formula; theory; remark; bulk-like Hf 4f7/2 binding energy at about 6 Å depth (vacuum-level reference, calibrated using one measured line) [eV]
a-HfO2 with OH coverage of 6.7 nm⁻²; PBEsol ΔSCF on r²SCAN+rVV10 geometries; "its lab check passed, but had no case like this; one small patch, and a learned potential made the glass; its calibration, in a metal, may not carry over"; 20.19